Simulation summary

We ran r2SCAN on a (10-12)-oriented surface of hexagonal BaAgAs [P-6m2] and found that its E_surf is 0.75 J m⁻².

When a (001)-oriented surface of orthorhombic Ta4Mn5CoAl2 [Amm2] is calculated with r2SCAN, the E_surf is 2.61 J m⁻².

When a (0001)-oriented surface of trigonal Th2Fe9Si [P3m1] is calculated with r2SCAN, the E_surf is 1.82 J m⁻².

We ran r²SCAN+rVV10 on a (101)-oriented surface of orthorhombic LaNdMn2As2Te2 [Pmm2] and found that its E_surf is 0.90 J m⁻².

When a (01-12)-oriented surface of rhombohedral InSn3Sb [R3m] is calculated with r²SCAN+rVV10, the E_surf is 0.75 J m⁻².

We ran r2SCAN on a (0001)-oriented surface of wurtzite CuH (remark: may be polar) and found that its E_surf is 0.54 J m⁻².

When the (121) surface of AlVBO4 [Imma] is calculated with r2SCAN, the E_surf is 0.83 J m⁻².

We ran r²SCAN+rVV10 on a (001)-oriented surface of triclinic B34O9S28 [P1] and found that its E_surf is 0.11 J m⁻².

We ran r²SCAN+rVV10 on the (101) surface of anti-Ruddlesden–Popper Ba4As2O [I4/mmm] and found that its E_surf is 0.57 J m⁻².

We ran r2SCAN on a (21-30)-oriented surface of hexagonal Y3SiN4F [P63mc] and found that its E_surf is 1.44 J m⁻².

We ran r2SCAN on the (001) surface of As2O3F4 [C2/c] and found that its E_surf is 0.14 J m⁻².

We ran r2SCAN on a (101)-oriented surface of tetragonal NaAlH4 and found that its E_surf is 0.24 J m⁻².